At the HSE06 level, PdAg [Fd-3m] shows a density of states N(E) averaged over approximately EF ± 0.2 eV of 0.316 states/eV per atom.
According to r²SCAN, α-Ta2C has a compression modulus of 272 GPa.
At the PBEsol level, WO2 [Fm-3m] shows a compression modulus of 328 GPa.
According to LDA, BaCu2TiS4 [I222] (at a pressure of 1.5 GPa) has a theoretical energy band gap of 0.57 eV.
At the r²SCAN level, B19 MoRh [Pmma] (under uniaxial strain of +1.2% in the [100] direction) shows a distance from molybdenum to the furthest atom in its first coordination sphere of 2.774 Å and a strain averaged over the two transverse directions of -0.311 %.
According to MS0, MnAuZn6 [P4/mmm] (spins ferromagnetic) has a total magnetic moment per atom of 0.43 μB per atom.
According to HSE06, La2Sc3LuO9 [P3m1] has a mean atomic volume of 13.1 Å^3/atom.
According to MACE-MPA-0 (machine-learned potential), YFeGe2 [Cmcm] has an enthalpy of formation of -0.48 eV per atom.
At the HSE06 level, AgGa3AsPSe2 [P1] shows an enthalpy of formation of -0.52 eV per atom.
According to r²SCAN, Mg3GaSn4 [Pmmm] has a mean atomic volume of 23.2 Å^3/atom.
According to LDA (VWN), WCuNi6 [P4/mmm] has a theoretical energy band gap of 0.00 eV.
At the LAK level, AgSbO [Pnma] shows a density of states N(E) averaged over approximately EF ± 0.4 eV of 0.126 states/eV per atom.